Computed values

SrGeV2O8 (space group C2/c), at 300 K
functional: r²SCAN
frequency below which heat is carried (50%): 50 cm-1
frequency below which heat is carried (90%): 320 cm-1

ScZrN2 (space group R-3m)
functional: r²SCAN
volume: 11.7 Å³/atom

Cs3AuGe4 (space group Pmmn), free holes
functional: HSE06+SOC
highest power factor over relaxation time (300 K): 24 ×10¹⁰ W/(m K² s)
highest power factor over relaxation time (600 K): 61 ×10¹⁰ W/(m K² s)
highest power factor over relaxation time (900 K): 94 ×10¹⁰ W/(m K² s)

Ti4C3 (space group C2/m)
functional: r²SCAN
resistivity rise at 300 K: 0.49 % per K
resistivity at 77 K: 1.4 μΩ cm
resistivity of 8nm wire along best of three axes at 300 K: 38 μΩ cm
current weighted mean free path at 300 K: 7.0 nm
Drude lifetime at 300 K: 16 fs
electronic thermal conductivity by Wiedemann Franz at 300 K: 25 W/(m K)